DFT results

tantalum nitride (P-62m), (10-10) face, thickness t = 7.5 Å | PBEsol | work function Φ: 4.4 eV; vs measured: TaN (phase not stated): work function 4.3 eV (film, approximate, gate metal)
TiCrSb2 (P-3m1), (11-20) face, thickness t = 8.1 Å | PBEsol | work function Φ: 4.4 eV
HfZr5Au2Ag (Fmm2), (100) face, thickness t = 6.9 Å | LDA | work function Φ: 3.4 eV
NbWMo (Fmm2), (100) face, thickness t = 6.4 Å | PBE | work function Φ: 3.9 eV
CrIrCoPb (F-43m), (110) face, thickness t = 4.5 Å | PBE (remark: doubtful: the run may have ended in a false, metastable or unconverged electronic or spin state) | work function Φ: 4.1 eV
HfSnSe4 (P2/m), isolated sheet, N = 2 layers | PBE | work function Φ: 6.0 eV
La3Sc (Imm2), (100) face, thickness t = 3.6 Å | PBEsol | work function Φ: 2.7 eV
HfTi3, (0001) film, about 9 Å thick, with Al for the outermost Hf | r2SCAN (remark: doubtful) | work function Φ: 4.2 eV